First-principles data

RPBE at r2SCAN's lattice gives Y_Al–C_Al in alpha-aluminium oxide (defect charge +1, C1 point symmetry) a mean C–O distance (defect C to 3 O neighbours) of 1.302 Å.
RPBE at r2SCAN's lattice predicts that S_O–C_Si in alpha-quartz silicon dioxide (defect charge 0, C1 point symmetry) has a mean C–O distance (defect C to 3 O neighbours) of 1.399 Å.